Computed values

r2SCAN predicts that rhombohedral YSc(BO₃)₂ [R3̄, No. 148] has a theoretical direct gap E_g^dir of 5.16 eV.

r²SCAN0 gives tetragonal KNaF₂ [P4/nmm, No. 129] a theoretical direct gap E_g^dir of 8.88 eV, a density of 2.50 g/cm³ and an E_hull (compound itself excluded from the hull) of 91 meV atom⁻¹.

r²SCAN+U predicts that orthorhombic Sr₃Fe₂SiO₈ [Pmc2₁, No. 26] has a theoretical direct gap E_g^dir of 2.52 eV.

PBE+U gives orthorhombic LiNi₂AlO₄ [Cmmm, No. 65] a theoretical direct gap E_g^dir of 4.07 eV.

HSE06 predicts that orthorhombic Na₂Mg₂TeO₆ [C222₁, No. 20] has a theoretical direct gap E_g^dir of 5.28 eV.

PBE predicts that trigonal K₂S₂O₆ [P3̄m1, No. 164] has a theoretical direct gap E_g^dir of 4.88 eV.

r²SCAN0 gives orthorhombic CsBeAsO₄ [Pna2₁, No. 33] a theoretical direct gap E_g^dir of 7.48 eV, a density of 4.40 g/cm³ and an E_hull (compound itself excluded from the hull) of -63 meV atom⁻¹.

HSE06 gives monoclinic Li₃Ni₂RuO₆ [C2/m, No. 12] a theoretical direct gap E_g^dir of 2.25 eV, a density of 5.15 g/cm³ and an E_hull (compound itself excluded from the hull) of -2 meV atom⁻¹.